Simulation summary

Calculations on a-Al2O3-SiO2 (47.3 mol% SiO2, balance Al2O3) with r2SCAN with HSE06's shift (remark: a learned potential made the glass) yield a calculated optical band gap Eg from the Tauc plot of 6.00 eV and a refractive index at 633 nm of 1.622.

Calculations on amorphous Al74Hf14Sr12 oxide with r2SCAN+rVV10 (remark: a learned potential made the glass) yield a mass density of 4.301 g/cm3, a Young modulus of 122 GPa, a mean coordination of the cations of 4.96, a bond length (mean) of 1.980 Å and a per-atom formation energy of -3.31 eV/atom.

Calculations on a-Ga2O3-SiO2 (46.2 mol% SiO2, balance Ga2O3) with r2SCAN (remark: a learned potential made the glass) yield a static relative permittivity εr of 8.38.

Calculations on a-Ta2O5-La2O3-GeO2 (30.6 mol% La2O3 and 14.8 mol% GeO2, balance Ta2O5) with r2SCAN with HSE06's shift (remark: a learned potential made the glass) yield a calculated optical band gap Eg from the Tauc plot of 4.99 eV and a refractive index at 633 nm of 2.029.

With r2SCAN, we obtain for amorphous Si77Sr23 oxide (remark: a learned potential made the glass) a static relative permittivity εr of 6.15.

With r2SCAN, we obtain for a-Cu27N22Ta51 (remark: a learned potential made the glass) a mass density of 13.50 g/cm3, an average CN of 10.7, a bond length (mean) of 2.696 Å and a per-atom formation energy of -0.326 eV/atom.

Calculations on amorphous Zr57Hf33Nb10 oxide with r2SCAN with HSE06's shift (remark: a learned potential made the glass) yield a calculated optical band gap Eg from the Tauc plot of 4.67 eV and a refractive index at 633 nm of 2.145.

Calculations on amorphous Si24Ge17Se59 with r2SCAN+rVV10 (remark: a learned potential made the glass) yield a mass density of 3.767 g/cm3, a Young modulus of 19.0 GPa, an average CN of 2.79, a bond length (mean) of 2.369 Å and a per-atom formation energy of -0.291 eV/atom.